{"compound": "clean TiN(100) surface", "system": "one impact of a neutral 5 eV Cl atom, incident along the normal, aimed at a point 0.1 Å from the highest Ti atom, on a line that passes 0.10 Å from Ti 0.2 Å below the top and 0.10 Å from N 2.2 Å below the top, slab at 0 K", "method": "r2SCAN molecular dynamics", "remark": "the total energy wasn't well conserved; one trajectory, not a mean", "maximum Ti recoil energy in the slab [eV]": 4.60, "maximum N recoil energy in the slab [eV]": 1.14}